DFT results

an isolated pair of neutral Sr and Pd atoms, lowest electronic state found, relative to the separate atoms by scalar-relativistic ωB97M-V (remark: not checked against measurements) => interaction potential at an internuclear distance of 0.7 Å 866.6 eV, interaction potential at an internuclear distance of 0.8 Å 526.4 eV, interaction potential at an internuclear distance of 0.9 Å 316.8 eV, interaction potential at an internuclear distance of 1 Å 192.5 eV, interaction potential at an internuclear distance of 1.1 Å 119.2 eV, interaction potential at an internuclear distance of 1.2 Å 74.72 eV
two-atom system of uncharged Hf and Re in free space, most stable electronic state found, E = 0 for the dissociated atoms by scalar-relativistic ωB97M-V (remark: not checked against measurements; lacks spin-orbit coupling, which matters here) => interaction potential at an internuclear distance of 1.1 Å 155.1 eV, interaction potential at an internuclear distance of 1.2 Å 92.67 eV, interaction potential at an internuclear distance of 1.3 Å 54.72 eV, interaction potential at an internuclear distance of 1.4 Å 31.48 eV, interaction potential at an internuclear distance of 1.5 Å 17.39 eV, interaction potential at an internuclear distance of 1.6 Å 9.059 eV
two-atom system of uncharged Sn and W in free space, most stable electronic state found, E = 0 for the dissociated atoms by scalar-relativistic PBE0 (remark: not checked against measurements; lacks spin-orbit coupling, which matters here) => interaction potential at an internuclear distance of 1.8 Å 8.334 eV, interaction potential at an internuclear distance of 2 Å 2.095 eV, interaction potential at an internuclear distance of 2.2 Å -0.523 eV, interaction potential at an internuclear distance of 2.4 Å -1.776 eV
an isolated pair of neutral F and Re atoms, lowest electronic state found, relative to the separate atoms by scalar-relativistic MP2 (remark: not checked against measurements) => interaction potential at an internuclear distance of 0.2 Å 10500.6 eV, interaction potential at an internuclear distance of 0.3 Å 4162.6 eV, interaction potential at an internuclear distance of 0.35 Å 2762.1 eV, interaction potential at an internuclear distance of 0.4 Å 1902.2 eV, interaction potential at an internuclear distance of 0.45 Å 1352.1 eV, interaction potential at an internuclear distance of 0.5 Å 981.1 eV
two-atom system of uncharged O and Pb in free space, most stable electronic state found, E = 0 for the dissociated atoms by scalar-relativistic Hartree-Fock (remark: not checked against measurements) => interaction potential at an internuclear distance of 0.2 Å 10302.1 eV, interaction potential at an internuclear distance of 0.25 Å 6412.7 eV, interaction potential at an internuclear distance of 0.3 Å 4149.3 eV, interaction potential at an internuclear distance of 0.35 Å 2801.8 eV, interaction potential at an internuclear distance of 0.4 Å 1968.2 eV, interaction potential at an internuclear distance of 0.45 Å 1422.1 eV
two-atom system of uncharged Ba and Hf in free space, most stable electronic state found, E = 0 for the dissociated atoms by scalar-relativistic ωB97M-V (remark: not checked against measurements) => interaction potential at an internuclear distance of 0.9 Å 482.1 eV, interaction potential at an internuclear distance of 1 Å 309.5 eV
two-atom system of uncharged Y and Ta in free space, most stable electronic state found, E = 0 for the dissociated atoms by scalar-relativistic r²SCAN (remark: not checked against measurements) => interaction potential at an internuclear distance of 0.35 Å 9612.1 eV, interaction potential at an internuclear distance of 0.4 Å 6592.0 eV, interaction potential at an internuclear distance of 0.45 Å 4642.4 eV, interaction potential at an internuclear distance of 0.5 Å 3294.9 eV, interaction potential at an internuclear distance of 0.6 Å 1721.0 eV, interaction potential at an internuclear distance of 0.7 Å 974.8 eV
an isolated pair of neutral Zr and Pd atoms, lowest electronic state found, relative to the separate atoms by scalar-relativistic PBE0 (remark: not checked against measurements) => interaction potential at an internuclear distance of 0.7 Å 902.5 eV, interaction potential at an internuclear distance of 0.8 Å 534.6 eV, interaction potential at an internuclear distance of 0.9 Å 315.4 eV, interaction potential at an internuclear distance of 1 Å 189.2 eV, interaction potential at an internuclear distance of 1.1 Å 115.5 eV, interaction potential at an internuclear distance of 1.2 Å 71.11 eV
an isolated pair of neutral N and Nb atoms, lowest electronic state found, relative to the separate atoms by scalar-relativistic PBE0 (remark: not checked against measurements) => interaction potential at an internuclear distance of 0.15 Å 9479.4 eV, interaction potential at an internuclear distance of 0.2 Å 5564.9 eV, interaction potential at an internuclear distance of 0.25 Å 3562.4 eV, interaction potential at an internuclear distance of 0.3 Å 2347.6 eV, interaction potential at an internuclear distance of 0.35 Å 1597.4 eV, interaction potential at an internuclear distance of 0.4 Å 1122.7 eV
two-atom system of uncharged Te and Hg in free space, most stable electronic state found, E = 0 for the dissociated atoms by scalar-relativistic CCSD(T) (remark: not checked against measurements) => interaction potential at an internuclear distance of 2.6 Å -0.034 eV
two-atom system of uncharged Y and Pd in free space, most stable electronic state found, E = 0 for the dissociated atoms by scalar-relativistic ωB97M-V (remark: not checked against measurements) => interaction potential at an internuclear distance of 1.3 Å 44.79 eV, interaction potential at an internuclear distance of 1.4 Å 27.16 eV, interaction potential at an internuclear distance of 1.5 Å 15.93 eV, interaction potential at an internuclear distance of 1.6 Å 8.805 eV, interaction potential at an internuclear distance of 1.8 Å 1.516 eV, interaction potential at an internuclear distance of 2 Å -1.233 eV
two-atom system of uncharged Na and Ni in free space, most stable electronic state found, E = 0 for the dissociated atoms by scalar-relativistic Hartree-Fock (remark: not checked against measurements) => interaction potential at an internuclear distance of 0.45 Å 825.0 eV, interaction potential at an internuclear distance of 0.5 Å 603.0 eV, interaction potential at an internuclear distance of 0.6 Å 345.0 eV, interaction potential at an internuclear distance of 0.7 Å 211.0 eV, interaction potential at an internuclear distance of 0.8 Å 132.3 eV, interaction potential at an internuclear distance of 0.9 Å 82.51 eV
two-atom system of uncharged P and Os in free space, most stable electronic state found, E = 0 for the dissociated atoms by scalar-relativistic Hartree-Fock (remark: not checked against measurements) => interaction potential at an internuclear distance of 0.6 Å 881.9 eV, interaction potential at an internuclear distance of 0.7 Å 522.5 eV, interaction potential at an internuclear distance of 0.8 Å 321.4 eV
two-atom system of uncharged Li and Ag in free space, most stable electronic state found, E = 0 for the dissociated atoms by scalar-relativistic LDA (remark: not checked against measurements) => interaction potential at an internuclear distance of 0.35 Å 830.4 eV, interaction potential at an internuclear distance of 0.4 Å 582.0 eV, interaction potential at an internuclear distance of 0.45 Å 418.2 eV, interaction potential at an internuclear distance of 0.5 Å 308.0 eV, interaction potential at an internuclear distance of 0.6 Å 177.8 eV, interaction potential at an internuclear distance of 0.7 Å 108.1 eV
free pair of neutral manganese atoms, most stable electronic state found, E = 0 for the dissociated atoms by scalar-relativistic Hartree-Fock (remark: not checked against measurements) => interaction potential at an internuclear distance of 1.1 Å 43.91 eV, interaction potential at an internuclear distance of 1.2 Å 31.22 eV, interaction potential at an internuclear distance of 1.3 Å 23.62 eV, interaction potential at an internuclear distance of 1.4 Å 18.18 eV, interaction potential at an internuclear distance of 1.5 Å 13.76 eV, interaction potential at an internuclear distance of 1.6 Å 10.52 eV
two-atom system of uncharged V and Pt in free space, most stable electronic state found, E = 0 for the dissociated atoms by scalar-relativistic ωB97M-V (remark: not checked against measurements; lacks spin-orbit coupling, which matters here) => interaction potential at an internuclear distance of 1 Å 143.2 eV, interaction potential at an internuclear distance of 1.1 Å 86.73 eV, interaction potential at an internuclear distance of 1.2 Å 52.06 eV, interaction potential at an internuclear distance of 1.3 Å 30.40 eV, interaction potential at an internuclear distance of 1.4 Å 17.02 eV, interaction potential at an internuclear distance of 1.5 Å 8.826 eV